Simulation summary

Compound, Case, Method, Remark, Result
bare NiSi(010) slab cut from the Pnma cell with b as its shortest edge, "tetrakis(dimethylamido)hafnium adsorbed on a full inhibitor layer of aniline (bound by aniline → C6H6N* + H*; 2.7 per nm²), less one molecule per cell,, 1.13 nm² surface unit cell, gas-phase pressure of 10 Pa", transition-state theory on optB88-vdW//r²SCAN+rVV10, not checked against measurements; the slab has a lower form; with estimated vibrations, "log10 of the equilibrium fractional coverage by the intact molecule, ignoring reactions (250 °C) -3.1"
amorphous SiO2 with 4.1 Si-CH3 per nm², "tetrakis(ethylmethylamido)hafnium adsorbed, 1.45 nm² cell", HSE06-D3(BJ)//r²SCAN+rVV10, not checked against measurements; one patch of a glass that a learned potential made; the slab may have a lower form, molecular adsorption energy (negative if bound) -1.02 eV
pristine Cu(111), "reaction [C6H6N]* + Si2Cl6 → Cl* + [C6H6N]Si(SiCl3)Cl2 at a full inhibitor layer of aniline (bound by aniline → C6H6N* + ½ H2; 5.4 per nm²), 1.48 nm² surface unit cell", r²SCAN+rVV10, "not checked against measurements; a surface atom is drawn up, over an unknown barrier", reaction energy (from the separated reactants to the adsorbed products) 0.10 eV; reaction energy (from the separated reactants to the separated products) 1.02 eV
a-MoO3 with 4.1 OH/nm² (Mo native oxide model), "H2O adsorbed on a full inhibitor layer of ethanol (bound by EtOH + OH* → C2H5O* + H2O; 3.4 per nm²), 1.46 nm² surface unit cell, gas-phase pressure of 10 Pa", transition-state theory on optB88-vdW//r²SCAN+rVV10, r2SCAN+rVV10 missed its lab check on layers' densities and losses; one patch of a glass that a learned potential made, "log10 of the equilibrium fractional coverage by the intact molecule, ignoring reactions (250 °C) -8.6"